Computed values

* (11-20) rhombohedral C1 N1 Ta1 Ti1 surface (space group R3m, rhombohedral), 9.2 Å thin film: GGA-PBEsol (remark: doubtful) D(E) averaged from about 0.2 eV below to about 0.2 eV above EF 0.307 states/eV per atom
* triclinic Br1 Mo1 Te4 (space group P-1, triclinic), Sb incorporated on the Te sublattice (site 1 of 4), 1 out of 16: r²SCAN+D3(BJ) lattice parameter along the a axis 6.893 Å, b 7.744 Å, unit-cell parameter c 7.904 Å, average of the 4 shortest interatomic distances from the doping site 2.831 Å, relative change in volume per atom -0.914 %
* (11-20) hexagonal Ag1 Al3 surface (space group P-6m2, hexagonal), 7.2 Å thin film: GGA-PBEsol (remark: doubtful) D(E) averaged from about 0.2 eV below to about 0.2 eV above EF 0.449 states/eV per atom
* orthorhombic Bi1 Ca8 O2 Sb3 (space group Amm2, orthorhombic): rSCAN (remark: doubtful: it includes the strain energy of another functional's geometry) enthalpy of formation -1.82 eV per atom